Simulation summary

isolated slab of 6 cation layers cleaved from bulk brookite TiO₂ parallel to (001), Miller indices referred to a 9.2 × 5.4 × 5.1 Å cell, 2 NH₃ adsorbed per 50 Å² surface cell on each side by LDA on r2SCAN+rVV10 geometries (remark: not checked against measurements; these methods wrongly put other TiO2 phases below rutile) => 0 K formation energy E_f relative to bulk rutile (P42/mnm) and NH₃(g) 59.0 meV per cation, relative energy of the corresponding bulk phase (bulk rutile, P42/mnm, taken as zero) -31.7 meV per cation